Calculated properties

Task: estimate the r2SCAN meta-GGA result for Ga at a Σ = 11 (332)[1-10] symmetric tilt GB in body-centred cubic Mo (substituting for Mo 3.8 Å from the boundary plane, one solute atom per 0.93 nm²) (remark: this method missed its lab check).
Answer: segregation energy relative to a substitutional site in bulk Mo (negative = favorable segregation) 0.04 eV